Simulation summary

With binary-encounter-Bethe (BEB) theory on G0W0 levels//ωB97X-D3(BJ), we obtain for gaseous MnS (name: manganese monosulfide) (remark: not checked against measurements) a peak total electron-impact ionization cross section of 9.32 Å² and an electron energy at the peak of the ionization cross section of 59 eV. Calculations on gaseous GeF(OH) (name: fluoro(hydroxo)germanium) with binary-encounter-Bethe (BEB) theory on Hartree-Fock orbitals with an ωB97M-V threshold (remark: this method missed its lab check) yield a peak total electron-impact ionization cross section of 5.51 Å². With binary-encounter-Bethe (BEB) theory on Hartree-Fock orbitals with an ωB97M-V threshold, we obtain for gaseous ScH(OiPr)2 (name: hydridodiisopropoxoscandium) (remark: not checked against measurements) a peak total electron-impact ionization cross section of 22.3 Å² and an electron energy at the peak of the ionization cross section of 79 eV. With binary-encounter-Bethe (BEB) theory on G0W0 levels//ωB97X-D3(BJ), we obtain for gaseous Ga(NH2)(NHtBu)2 (name: amidobis(tert-butylamido)gallium) (remark: this method missed its lab check) a peak total electron-impact ionization cross section of 34.6 Å². Calculations on gaseous PdCl2(tmeda) (name: dichloro(tetramethylethylenediamine)palladium) with binary-encounter-Bethe (BEB) theory on G0W0 levels//ωB97X-D3(BJ) (remark: not checked against measurements) yield a peak total electron-impact ionization cross section of 36.8 Å² and an electron energy at the peak of the ionization cross section of 73 eV. With binary-encounter-Bethe (BEB) theory on Hartree-Fock orbitals with an ωB97M-V threshold, we obtain for gaseous Ga(OH2) (name: aquagallium) (remark: this method missed its lab check) a peak total electron-impact ionization cross section of 7.07 Å². Calculations on gaseous Ru(CO)2(tBu-dad) (name: dicarbonyl(1,4-di-tert-butyl-1,4-diazabutadiene)ruthenium) with binary-encounter-Bethe (BEB) theory on Hartree-Fock orbitals with an ωB97M-V threshold (remark: not checked against measurements; a ground state's spin is unsure) yield a peak total electron-impact ionization cross section of 38.5 Å² and an electron energy at the peak of the ionization cross section of 80 eV. Calculations on gaseous Cr(CO)5(OH2) (name: aquapentacarbonylchromium) with binary-encounter-Bethe (BEB) theory on G0W0 levels//ωB97X-D3(BJ) (remark: not checked against measurements) yield a peak total electron-impact ionization cross section of 22.5 Å² and an electron energy at the peak of the ionization cross section of 92 eV. With binary-encounter-Bethe (BEB) theory on G0W0 levels//ωB97X-D3(BJ), we obtain for gaseous PbI4 (name: lead tetraiodide) (remark: this method missed its lab check; too low, as an outer core shell is left out) a peak total electron-impact ionization cross section of 26.2 Å². With binary-encounter-Bethe (BEB) theory on Hartree-Fock orbitals with an ωB97M-V threshold, we obtain for gaseous PdMe2(PMe3) (name: dimethyl(trimethylphosphine)palladium) (remark: not checked against measurements) a peak total electron-impact ionization cross section of 24.3 Å² and an electron energy at the peak of the ionization cross section of 74 eV. Calculations on gaseous SbHCl (name: chlorohydridoantimony) with binary-encounter-Bethe (BEB) theory on Hartree-Fock orbitals with an ωB97M-V threshold (remark: this method missed its lab check) yield a peak total electron-impact ionization cross section of 8.34 Å². With binary-encounter-Bethe (BEB) theory on Hartree-Fock orbitals with an ωB97M-V threshold, we obtain for gaseous SnPhCl3 (name: trichloro(phenyl)tin) (remark: this method missed its lab check) a peak total electron-impact ionization cross section of 23.7 Å².